{"formula": "InBi2SbTe6", "case": "two-dimensional crystal, +1.5% biaxial strain in its plane", "xc": "PBE", "total energy per atom referenced to zero strain [meV atom⁻¹]": 2.695, "average in-plane stress (tensile positive) [N/m]": 0.957}
{"formula": "Ti2NbSr3O9", "sg": "P4/mmm, tetragonal", "case": "-3% biaxial strain in the (001) plane", "xc": "PBE", "total energy per atom referenced to zero strain [meV atom⁻¹]": 28.68, "average in-plane stress (σxx + σyy)/2 (tensile > 0) [GPa]": -12.71}
{"formula": "ZnSiN2", "sg": "R3m, rhombohedral", "case": "-0.8% biaxial strain in the (0001) plane", "xc": "PBE+D3(BJ)", "total energy per atom referenced to zero strain [meV atom⁻¹]": 1.772, "average in-plane stress (σxx + σyy)/2 (tensile > 0) [GPa]": -3.260}
{"formula": "CoNiTi2O6", "sg": "R3", "case": "+2.4% uniaxial strain along [0001]", "xc": "PET-OMat-S (machine-learned potential)", "remark": "not the ground state", "total energy per atom referenced to zero strain [meV atom⁻¹]": 3.635, "axial stress under uniaxial loading (tensile positive) [GPa]": 4.697}
{"formula": "GaInN2", "sg": "P-4m2, tetragonal", "case": "-2% biaxial strain in the (001) plane", "xc": "r2SCAN", "total energy per atom referenced to zero strain [meV atom⁻¹]": 6.858, "average in-plane stress (σxx + σyy)/2 (tensile > 0) [GPa]": -4.290}
{"formula": "Mo2SSe3", "case": "two-dimensional crystal, -1.5% uniaxial strain along a shortest lattice vector", "xc": "MACE-MPA-0 (machine-learned potential)", "total energy per atom referenced to zero strain [meV atom⁻¹]": 2.699, "2D uniaxial stress σ (positive in tension) [N/m]": -1.882}
{"formula": "WS2", "case": "sheet, +2% biaxial strain in its plane", "xc": "Stillinger-Weber (force field)", "total energy per atom referenced to zero strain [meV atom⁻¹]": 10.50, "average in-plane stress (tensile positive) [N/m]": 2.847}
{"formula": "chalcopyrite CuBS2", "case": "-1.2% biaxial strain in the (001) plane", "xc": "PET-OMAD-S (machine-learned potential)", "total energy per atom referenced to zero strain [meV atom⁻¹]": 2.359, "average in-plane stress (σxx + σyy)/2 (tensile > 0) [GPa]": -2.375}
{"formula": "2H-SiC", "sg": "P63mc", "case": "-2% biaxial strain in the (0001) plane", "xc": "PBE", "total energy per atom referenced to zero strain [meV atom⁻¹]": 16.37, "average in-plane stress (σxx + σyy)/2 (tensile > 0) [GPa]": -12.72}
{"formula": "GaPb2SbO6", "sg": "P4/mmm, tetragonal", "case": "+2.25% uniaxial strain along [110], other dimensions held", "xc": "SevenNet-l3i5 (machine-learned potential)", "total energy per atom referenced to zero strain [meV atom⁻¹]": 5.407, "axial stress under uniaxial loading (tensile positive) [GPa]": 5.781}
{"formula": "TiVCN", "sg": "R3m, rhombohedral", "case": "+2.4% uniaxial strain along [0001], other dimensions held", "xc": "PET-OMAD-S (machine-learned potential)", "total energy per atom referenced to zero strain [meV atom⁻¹]": 7.827, "axial stress under uniaxial loading (tensile positive) [GPa]": 11.50}
{"formula": "GaIn3N4", "sg": "Pm, monoclinic", "case": "+2% biaxial strain in the (001) plane, other dimensions held", "xc": "PBE", "total energy per atom referenced to zero strain [meV atom⁻¹]": 10.67, "average in-plane stress (σxx + σyy)/2 (tensile > 0) [GPa]": 5.467}